{"compound": "C", "space_group": "Fd-3m", "system": "Al on C's site next to interstitial H, charge 0, Cs symmetry, local vibrational mode: the 2nd highest of 2", "method": "HSE06 at r2SCAN's lattice", "harmonic wavenumber [cm^-1]": 2190}
{"compound": "otherwise H-passivated (110) surface of Si", "system": "band of the Si-H stretch of SiH bonded to Ge and two Si (one mode per cell) at the reacting site before the step SiH2Cl* → SiH* + HCl(g) (at two bonded surface atoms (Ge-SiH2Cl and Ge-H)), simulation cell of 1.3 nm²", "method": "r2SCAN+rVV10", "harmonic wavenumber [cm^-1]": 2166, "anharmonic vibrational frequency in the Morse approximation [cm^-1]": 2087, "harmonic frequency ω of the deuterated analog (D for H) [cm^-1]": 1558}
{"compound": "monoclinic hafnium oxide", "system": "complex of a N-on-O substitution and interstitial H, charge +2, at a 3-fold site of O, C1 symmetry, local vibrational mode: the 2nd highest of 3, a bend or wag of H across its bond to N", "method": "HSE06 at r2SCAN's lattice", "harmonic wavenumber [cm^-1]": 1482}
{"compound": "amorphous SiO2 with 4.1 OH per nm²", "system": "band of the N-C stretch of CH2 bonded to C and N (mixed with the rock of CH3 bonded to C; C-C stretch of CH3 bonded to C; one mode per cell) at the reacting site after the step O-H* + Hf(NEtMe)4 → O-Hf(NEtMe)3* + HNEtMe, 1.5 nm² cell", "method": "rev-vdW-DF2", "remark": "such values missed their lab check in r2SCAN+rVV10; one small patch, and a learned potential made the glass; the product may have lower forms", "harmonic wavenumber [cm^-1]": 863}
{"compound": "GaN (gallium nitride)", "system": "complex of a Fe-on-Ga substitution and a Si-on-Ga substitution, charge +1, C1 symmetry, local vibrational mode: the 4th highest of 7, mainly a stretch of N-Si", "method": "r²SCAN", "remark": "may lie within the host's longitudinal optical band", "harmonic wavenumber [cm^-1]": 762, "harmonic wavenumber for ²⁸Si → ³⁰Si isotopic substitution at the Si atom of the defect [cm^-1]": 758}
{"compound": "hydroxylated MgO(111), with 13.1 bridging OH per nm²", "system": "band of the O-H stretch of OH bonded to three Mg (6 modes per cell) at the reacting site before the step O-H* + MoO2Cl2 → O-MoO2Cl* + HCl, simulation cell of 0.9 nm²", "method": "r2SCAN+rVV10", "remark": "such values missed their lab check in r2SCAN+rVV10", "intensity-weighted mean harmonic frequency [cm^-1]": 3903, "anharmonic vibrational frequency in the Morse approximation [cm^-1]": 3715, "harmonic frequency ω of the deuterated analog (D for H) [cm^-1]": 2842}
{"compound": "4H-silicon carbide", "system": "complex of a P-on-Si substitution and the C self-interstitial, 4H polytype, charge 0, Cs symmetry, local vibrational mode: the highest of 4, mainly a stretch of C-C", "method": "PBEsol at r2SCAN's lattice", "harmonic wavenumber [cm^-1]": 1451}
{"compound": "gaseous PH3", "system": "name: phosphine", "method": "ωB97X-D3(BJ)", "harmonic vibrational frequency of mode 1 of 6 (ascending order) [cm^-1]": 1024, "harmonic vibrational frequency of mode 2 of 6 (ascending order) [cm^-1]": 1156, "harmonic vibrational frequency of mode 3 of 6 (ascending order) [cm^-1]": 1156, "harmonic vibrational frequency of mode 4 of 6 (ascending order) [cm^-1]": 2450, "harmonic vibrational frequency of mode 5 of 6 (ascending order) [cm^-1]": 2457, "harmonic vibrational frequency of mode 6 of 6 (ascending order) [cm^-1]": 2458}
{"compound": "Ge(001)-2x1 with a chemisorbed H layer", "system": "band of the rock of GeH2 bonded to two Ge (one mode per cell) at the reacting site before the step H* + H* → H2(g) (with both atoms from the first of two neighbouring top atoms that aren't dimerised (GeH-H and GeH-H); each site atom also has an outer H), simulation cell of 2.6 nm²", "method": "PBEsol", "harmonic wavenumber [cm^-1]": 310}
{"compound": "hydroxylated (-111)-oriented monoclinic ZrO2 surface with 4.5 × 10¹⁴ bridging OH/cm²", "system": "band of the umbrella of CH3 bonded to Si (3 modes per cell) at the reacting site after the step O-H* + SiMe3(NMe2) → O-SiMe3* + HNMe2, simulation cell of 1.3 nm²", "method": "rev-vdW-DF2", "remark": "such values missed their lab check in r2SCAN+rVV10; the product may have lower forms", "intensity-weighted mean harmonic frequency [cm^-1]": 1239}
{"compound": "(0001) face of beta-Si3N4 carrying 6.0 NH2 sites and 6.0 NH sites per nm²", "system": "band of the Si-N stretch of NH bonded to Hf and Si (mixed with the motion of the slab's own bonds; one mode per cell) at the reacting site after the step N-H* + HfCp(NMe2)3 → N-Hf(C5H5)(NMe2)2* + HNMe2, simulation cell of 1.5 nm²", "method": "PBEsol", "remark": "such values missed their lab check in r2SCAN+rVV10; the product may have lower forms", "harmonic wavenumber [cm^-1]": 868}
{"compound": "gaseous As(O)H2", "system": "name: dihydridooxoarsenic", "method": "ωB97X-D3(BJ)", "harmonic vibrational frequency of mode 1 of 6 (ascending order) [cm^-1]": 523, "harmonic vibrational frequency of mode 2 of 6 (ascending order) [cm^-1]": 739, "harmonic vibrational frequency of mode 3 of 6 (ascending order) [cm^-1]": 880, "harmonic vibrational frequency of mode 4 of 6 (ascending order) [cm^-1]": 999, "harmonic vibrational frequency of mode 5 of 6 (ascending order) [cm^-1]": 2208, "harmonic vibrational frequency of mode 6 of 6 (ascending order) [cm^-1]": 2235}
{"compound": "InP (indium phosphide)", "system": "complex of a Si-on-In substitution and an In vacancy, charge -2, Cs symmetry, local vibrational mode: the highest of 6 found about its light atoms, mainly a stretch of P-Si", "method": "r²SCAN", "remark": "further local modes may be missing", "harmonic wavenumber [cm^-1]": 443, "harmonic vibrational frequency (64-site supercell, single k-point) [cm^-1]": 447, "harmonic wavenumber for ²⁸Si → ³⁰Si isotopic substitution at the Si atom of the defect [cm^-1]": 434}
{"compound": "α-alumina", "system": "complex of a Ca-on-Al substitution and interstitial H, charge 0, C1 symmetry, local vibrational mode: the 2nd highest of 2, a bend or wag of H across its bond to O", "method": "PBEsol at r2SCAN's lattice", "harmonic wavenumber [cm^-1]": 1196}
{"compound": "gaseous PtOBr2⁺", "system": "doublet, cation of: dibromooxoplatinum", "method": "ωB97X-D3(BJ)", "harmonic vibrational frequency of mode 1 of 6 (ascending order) [cm^-1]": 84, "harmonic vibrational frequency of mode 2 of 6 (ascending order) [cm^-1]": 123, "harmonic vibrational frequency of mode 3 of 6 (ascending order) [cm^-1]": 182, "harmonic vibrational frequency of mode 4 of 6 (ascending order) [cm^-1]": 306, "harmonic vibrational frequency of mode 5 of 6 (ascending order) [cm^-1]": 332, "harmonic vibrational frequency of mode 6 of 6 (ascending order) [cm^-1]": 928}
{"compound": "c-indium oxide", "system": "complex of interstitial H and the O self-interstitial, charge +1, C1 symmetry, local vibrational mode: the 3rd highest of 4, a bend or wag of H across its bond to O", "method": "HSE06 at r2SCAN's lattice", "harmonic vibrational frequency (80-site supercell, single k-point) [cm^-1]": 1044}